Calculations on an O atom (bonded to 2 In and 1 Ga at 1.83 to 2.11 Å) (the lower in coupling of 2 such) in amorphous In-Ga oxide (In:Ga = 3:1) (defect-free, quenched sample 2) with r2SCAN with semicore states (remark: such values missed their lab check; a learned potential made the glass) yield a ¹⁷O QCC (C_Q) of 5.20 MHz. Calculations on the reaction of Zr(OH)$_3$(OZrF(OH)$_2$) with H$_2$O$_2$ in water to yield ZrF(OH)$_2$(OOH) and Zr(OH)$_4$ (1 molar in pure water, molecules treated as undissociated, explicit solvent omitted) with DLPNO-CCSD(T)/CBS//B3LYP-D4 plus ωB97M-V/SMD solvation (remark: checked against only a few measurements) yield a Gibbs free energy of reaction at 25 °C of 9.0 kJ/mol. Calculations on the gas-phase reaction BMe2(OEt) → BMe2 + OEt with ωB97M-V//PBE0-D3(BJ) in PySCF (remark: not checked against measurements) yield a bond-breaking enthalpy at 298 K of 570.2 kJ/mol. With a mean-field microkinetic model on optB88-vdW//rev-vdW-DF2 (worse than guessing on published processes), we obtain for thermal ALD of IrAl on Al/Ir-terminated IrAl(110) from Ir(EtCp)(cod), then AlI3, then H2 (doses: 10 Pa for 2 s then 100 Pa for 10 s then 100 Pa for 10 s, with 5 s purges, cod: 1,5-cyclooctadiene) (remark: this model missed its lab check; the model has no sink for the precursor's carbon, so any that stays limits growth; no growth of IrAl, with solid C favoured; that may be false, as this functional puts deposition too far uphill) a net Al deposition per ALD cycle at 300 °C of 0.00 atoms/nm², a net Ir deposition per ALD cycle at 300 °C of 0.00 atoms/nm², a net Al deposition per ALD cycle at 400 °C of 0.13 atoms/nm² and a net Ir deposition per ALD cycle at 400 °C of 0.13 atoms/nm². Calculations on the reaction Ag* + SMe2(g) → Ag(SMe2)* at a top Ag atom (originally bonded to 4 Cl) on (100) AgCl (1.81 nm² supercell) with ωB97M-V//r2SCAN+rVV10 (remark: not checked against measurements; the whole slab distorted, so it may not be the real surface) yield a reaction energy for uptake of the ligand of -0.88 eV. Calculations on atomic Sc adlayer on Al/Sc-terminated Al$_3$Sc(111) (supercell area of 1.16 nm²) with rev-vdW-DF2 (remark: lies above a mixture of thinner and denser layers in rev-vdW-DF2; the program warned about an electronic state) yield a work function of the adsorbate-covered surface at 3.4 per nm² of 3.30 eV, an adsorbate Bader charge, averaged over the adlayer, at 3.4 adsorbates/nm² of 0.68 e, a work function of the adsorbate-covered surface at 5.2 per nm² of 3.26 eV and an adsorbate Bader charge, averaged over the adlayer, at 5.2 adsorbates/nm² of 0.66 e. With r2SCAN, we obtain for Ca$_2$MgPt$_2$ (#71) (r2SCAN-optimized geometry with lattice parameters a < b < c) a ballistic-limit conductance per cross-sectional area, current crossing the (111) plane of 0.542 ×10¹⁵ S/m². Calculations on a C atom (bonded to 3 H and Si; one of 3 alike) of intact adsorbed SiMe3Cl on bare monoclinic ZrO2(-111) (coverage 0.75 per nm²) with r2SCAN+rVV10 (remark: at best metastable, as a reacted form is lower) yield a bond length d(C-H) of 1.09 angstrom, a bond length d(C-Si) of 1.86 angstrom and a height above the topmost non-hydrogen atom of the adsorbate-free surface of 4.3 angstrom. With harmonic transition-state theory on rev-vdW-DF2, we obtain for the elementary step CO$_2$* + * → CO* + O* on tetragonal WSi$_2$(112) with Si termination (remark: this method missed its lab check on barriers; the surface itself rearranges) a 300 °C reverse rate constant per site at unit coverages, log10(k/s⁻¹) of 6.5. Calculations on the intralayer interstitial Mo_i in free-standing Janus 2H MoSSe monolayer with r2SCAN+rVV10 yield a stable charge state at midgap Fermi level of 0.00 e. With transition-state theory on optB88-vdW//r2SCAN+rVV10, we obtain for the reaction Ru(EtCp)(dmpd) → Ru(EtCp)* + dmpd* (Ru(EtCp)(dmpd) = (2,4-dimethylpentadienyl)(ethylcyclopentadienyl)ruthenium) on clean (111) facet of Cu (at a gas pressure of 10 Pa, in a 0.88 nm² simulation cell) (remark: r2SCAN+rVV10 missed its lab check on sticking probabilities; a higher saddle may lie on the way; a structure isn't fully relaxed; crowded by its periodic images; the product can fall back, so it assumes a further step that takes 1 s; the saddle covers only part of the step; with estimated vibrations) a log10 of net reaction events per site per second at 150 °C, disregarding competing reactions of -13.1, a log10 of net reaction events per site per second at 250 °C, disregarding competing reactions of -13.1, a log10 of net reaction events per site per second at 350 °C, disregarding competing reactions of -13.3 and a log10 of net reaction events per site per second at 450 °C, disregarding competing reactions of -13.4. Calculations on adsorbed NH$_2$CH$_2$CH$_2$N on Al/Ni-terminated NiAl(110) with rev-vdW-DF2 yield a minimum adsorbate–surface N–Al distance of 1.96 angstrom, a minimum adsorbate–surface N–Ni distance of 2.01 angstrom, a largest N-C bond length inside the adsorbate of 1.49 angstrom and a carbon–carbon bond length in the adsorbate of 1.52 angstrom. With LAK on r2SCAN geometries, we obtain for an In atom (bonded to 5 O at 2.03 to 2.45 Å) in amorphous In-Ga oxide (In:Ga = 2:1) (defect-free, quenched sample 1) (remark: such values missed their lab check, which had only other elements; a learned potential made the glass) a C_Q(¹¹⁵In) of 182 MHz. With LAK + Landauer transport, we obtain for the fcc Ir(111) / D022 Al3Ti(112) junction (listed bottom to top, common cell with 13:3 surface unit cells, peak strain 2.3%, successive crystals' close-packed directions rotated 21°) (remark: the same calculation in r2SCAN missed its lab check on sharp joins of pure metals; an idealized interface) a specific resistance of 1.55 fΩ m², a ⟨R⟩ for electrons impinging from the bottom Ir lead of 80.9 %, a ⟨R⟩ from the top Al$_3$Ti side of 30.3 % and a Landauer conductance per unit area of 0.3577 ×10¹⁵ S/m². Calculations on Pd at the Σ9 (114)[1-10] symmetric tilt grain boundary in bcc Mo (one solute atom per 0.84 nm²) with r2SCAN (remark: this method missed its lab check) yield an energy change on moving the solute from a substitutional site in bulk Mo to the most stable segregation site of -1.10 eV. Calculations on the gallium–zinc complex (GaSi–ZnSi) in Si-I (charge 0, spin 1/2, about Cs symmetry, nucleus: Si with 3 Si at 2.34 to 2.37 Å and 1 Ga at 2.38 Å, 4.53 Å from the atom with the most spin, mean of 2 alike) with r2SCAN on HSE06 geometries (remark: probably depends on the cell's size; the isotropic part lacks core polarization) yield a ²⁹Si isotropic hyperfine coupling constant of -4.59 MHz and an axial spin-dipolar term b of the ²⁹Si A-tensor (A∥ = a$_{iso}$ + 2b) of -2.82 MHz.